Simulation summary

formula, symmetry, case, functional, remark, net magnetization [μB per atom], expt.
Fe2SiGe, P2_1, -, PBEsol, -, 0.4, "FeSi0.5Ge0.5 (alloy, P213): saturation moment per atom = 0.1 μB (polycrystal, spontaneous moment)"
Mn2Pt5Zn, Pbam, "(100) surface, 10.9 Å film", r2SCAN, -, 1.2, -
Mo4AlS8, I-4m2, "(001) surface, 4.8 Å film", PBEsol, -, 0.0, -
Fe9AlGa2, P-3m1, -, r²SCAN+rVV10, -, 1.8, -
VPd, P4/mmm, "(110) surface, 7.5 Å film", PBEsol, -, 0.3, -
(001)-oriented HfCrP surface, Pnma, 3.7 Å thin film, r2SCAN, doubtful, 0.4, -
(100)-oriented EuIr2Si2 surface, I4/mmm, 4.1 Å thin film, r2SCAN, -, 1.4, -
CrNiN2, I-42d, -, PBEsol, doubtful, 0.0, -
Sc5MnCu4, P4/mmm, -, EV93, -, 0.2, -
Co2AgCu, R3m, "(11-20) surface, 6.5 Å film", r2SCAN, -, 1.0, -
NaCoF3, Pnma, "(100) surface, 8.4 Å film", r2SCAN, not the ground state, 0.6, -
(0001)-oriented Fe3As surface, P6_3/mmc, 10.5 Å thin film, HSE06, -, 2.3, -